DFT results

orthorhombic BeK₂Po₂ (Ibam, orthorhombic) was studied in hybrid DFT (HSE06), where its calculated Eg equals 2.47 eV.
tetragonal Ru₂Mg₂P (P4/mbm, tetragonal) was studied in DFT (r2SCAN), where its calculated Eg equals 0.00 eV.
Cu7PSe6 (P213) was studied in DFT (r2SCAN), where its calculated Eg equals 0.34 eV.
Within hybrid DFT (HSE06), CsPrMo2O8 (Pccm) (remark: 4f levels left out) is found to have a calculated Eg of 5.09 eV.
monoclinic GeSiON₂ (P2₁, monoclinic) was studied in hybrid DFT (HSE06), where its calculated Eg equals 5.50 eV.
Within DFT (r2SCAN), HoPtSi (Pnma) (remark: 4f levels left out) is found to have a calculated Eg of 0.00 eV.
monoclinic PdTe₂O₅ (C2/c, monoclinic) was studied in hybrid DFT (HSE06), where its calculated Eg equals 2.59 eV.
Within hybrid DFT (HSE06), FrCuF3 (P4/mbm) is found to have a calculated Eg of 4.94 eV.
orthorhombic Pb₆MoO₁₂B₂ (Cmcm, orthorhombic) was studied in hybrid DFT (HSE06), where its calculated Eg equals 3.00 eV.
orthorhombic La₄SbAs₂S (Imma, orthorhombic) was studied in r²SCAN+rVV10, where its calculated Eg equals 0.00 eV.
CuAuCl4 (C2/c) was studied in hybrid DFT (HSE06), where its calculated Eg equals 1.48 eV.
Within DFT (r2SCAN), monoclinic Pt₈Si₂B (C2/m, monoclinic) is found to have a calculated Eg of 0.00 eV.
monoclinic HfNpS₄ (C2/m, monoclinic) was studied in hybrid DFT (HSE06), where its calculated Eg equals 2.33 eV.
rhombohedral CrF₆ (R-3, rhombohedral) was studied in r²SCAN+rVV10, where its calculated Eg equals 2.11 eV.
Within hybrid DFT (HSE06), YPd14Bi (P4/mmm) is found to have a calculated Eg of 0.00 eV.
Within hybrid DFT (HSE06), monoclinic FeNiCl₆ (C2/m, monoclinic) is found to have a calculated Eg of 1.06 eV.
monoclinic VO₂ (C2/m, monoclinic) was studied in GW (G0W0 from r²SCAN), where its calculated Eg equals 0.63 eV. In the lab, VO2 (monoclinic, P21/c) shows a band gap of 0.7 eV (low-temperature semiconducting phase).
CsCuBr2Cl (I4/mmm) was studied in hybrid DFT (HSE06), where its calculated Eg equals 0.38 eV.
orthorhombic ScCuSrTe₂Se (Cmcm, orthorhombic) was studied in hybrid DFT (HSE06), where its calculated Eg equals 1.04 eV.
Within r²SCAN+U, orthorhombic V₃Cu₂Ca₃O₁₂ (Fddd, orthorhombic) is found to have a calculated Eg of 0.00 eV.
La2ThPN5 (I4/mcm) was studied in hybrid DFT (HSE06), where its calculated Eg equals 2.13 eV.
Within hybrid DFT (HSE06), trigonal PtNiBa₂O₆ (P-3m1, trigonal) is found to have a calculated Eg of 2.49 eV.
orthorhombic MnLiH₃ (Pmmn, orthorhombic) was studied in hybrid DFT (HSE06), where its calculated Eg equals 0.00 eV.
trigonal LaNa₃P₂ (P-3m1, trigonal) was studied in hybrid DFT (HSE06), where its calculated Eg equals 1.62 eV.
rhombohedral Ru₃AgO₁₂ (R3c, rhombohedral) was studied in DFT (r2SCAN), where its calculated Eg equals 0.05 eV.
Within DFT (r2SCAN), monoclinic BaB₄O₆F₂ (Cc, monoclinic) is found to have a calculated Eg of 5.89 eV.
hexagonal PtMg₃ (P6₃/mmc, hexagonal) was studied in DFT (r2SCAN), where its calculated Eg equals 0.00 eV.
Within hybrid DFT (HSE06), tetragonal K₃SeBrF₆ (P4/mbm, tetragonal) is found to have a calculated Eg of 5.46 eV.
monoclinic ordered Ti₂Te₂.₅S₀.₅ (C2/m, monoclinic) was studied in hybrid DFT (HSE06), where its calculated Eg equals 0.00 eV.
monoclinic Ga₂CuCl₈ (P2₁/c, monoclinic) was studied in hybrid DFT (HSE06), where its calculated Eg equals 2.97 eV.
Within hybrid DFT (HSE06), ZnAu2I4 (I-42m) is found to have a calculated Eg of 2.07 eV.
Within hybrid DFT (HSE06), monoclinic Mn₄MgO₈ (C2/m, monoclinic) is found to have a calculated Eg of 2.56 eV.